compound & symmetry & case & method & remark & ω$_{max}$(Γ) [1/cm] \\
\hline
BaHgF$_2$Cl$_2$ & R$\bar{3}$m & - & PBEsol & without LO-TO splitting & 328 \\
WPt & P4/mmm & -3% uniaxial strain along [110] & PBE & without LO-TO splitting & 162 \\
Zr$_2$AgIn intermetallic & P4mm & - & LDA & without LO-TO splitting & 189 \\
PbTiO$_2$Se & Pmm2 & - & SevenNet-0 (machine-learned potential) & without LO-TO splitting & 813 \\
NbVW2 & P2/m & - & PBE & without LO-TO splitting & 275 \\
manganese mercury germanide (Mn$_2$HgGe) & Pmmm & - & PBE & without LO-TO splitting & 219 \\
ordered Si$_{0.125}$Ge$_{0.875}$ & Amm2 & uniaxial [010] strain of +2% & PET-MAD-S 1.6 (machine-learned potential) & without LO-TO splitting & 379 \\
Ga2SbAs & P3m1 & - & PBE+D3(BJ) & without LO-TO splitting & 255 \\
NaSb & P4/mmm & on the lattice of NaPb & PBEsol & without LO-TO splitting & 151 \\
lutetium indium gallium oxide (LuInGa$_2$O$_6$) & P$\bar{3}$m1 & - & PET-OMat-S (machine-learned potential) & without LO-TO splitting & 660 \\
TiTaCo$_6$ intermetallic & P4/mmm & - & PET-OMat-S (machine-learned potential) & without LO-TO splitting & 272 \\
TaAl12 & Im-3 & - & SevenNet-0 (machine-learned potential) & without LO-TO splitting & 296 \\
manganese cobalt selenide (MnCoSe) & F$\bar{4}$3m & - & PBEsol & without LO-TO splitting & 259 \\
ordered AlP$_{0.2}$As$_{0.8}$ & R3m & - & PET-MAD-S 1.6 (machine-learned potential) & without LO-TO splitting & 442 \\
ordered Ga$_{0.5}$Al$_{0.5}$P & R3m & at the lattice parameters of GaAlAs$_2$ & PET-OMAD-S+D3(BJ) (machine-learned potential) & without LO-TO splitting & 386 \\
HfTa$_2$ intermetallic & Fd$\bar{3}$m & - & MACE-MPA-0 (machine-learned potential) & without LO-TO splitting & 129 \\